Calculated properties

formula, case, theory, remark, adsorption-induced vacuum level shift ΔE_vac (relative to the surface without adsorbate) [eV]
"bare Si(100), with buckled dimers (p(2×2))", "intact adsorbed acetic acid, coverage 0.85 per nm²", r2SCAN on r2SCAN+rVV10 geometries, -, 0.03
clean surface of InGaZnO4 in the amorphous phase, "intact adsorbed Ta(NMe2)5, at a coverage of 0.86/nm²", r2SCAN on r2SCAN+rVV10 geometries, "one small patch, and a learned potential made the glass; partly dissociated, with a bond stretched by over 18%; at best metastable, as a reacted form is lower; a bond of the surface opens", -1.31
α-cristobalite SiO2(101) with 4.9 single silanols per nm², "reacted HCHO (turned into CH3O2 (with OH from the slab, on Si)), coverage 0.61 per nm²", r2SCAN on r2SCAN+rVV10 geometries, other products may be lower, -0.11
amorphous Al2O3 with 7.2 OH per nm², "reacted MeCHO (bonded to the surface, from which H2O came loose), coverage 0.90 per nm²", r2SCAN on r2SCAN+rVV10 geometries, "one small patch, and a learned potential made the glass; the surface is metastable, as it has a lower form; other products may be lower", 0.01
"hydroxylated β-Ga2O3(010) (5.8 terminal OH/nm², 5.8 bridging OH/nm²)", "adsorbed product of the step O-H* + Hf(NMe2)4 → O-Hf(NMe2)3* + HNMe2, at a coverage of 0.73/nm²", r2SCAN on r2SCAN+rVV10 geometries, the product may have lower forms, -0.01
amorphous HfO2 with 6.7 OH per nm², "intact adsorbed acetic acid, coverage 0.84 per nm²", r2SCAN on r2SCAN+rVV10 geometries, "one small patch, and a learned potential made the glass", -0.19
clean AlN(10-10) slab, "intact adsorbed acetylacetone (enol), at a coverage of 1.08/nm²", r2SCAN on r2SCAN+rVV10 geometries, "at best metastable, as a reacted form is lower", -0.65
β-Si3N4(0001) surface with 6.0 NH2 and 6.0 NH groups per nm², "intact adsorbed TiF4, at a coverage of 0.67/nm²", r2SCAN on r2SCAN+rVV10 geometries, -, 1.01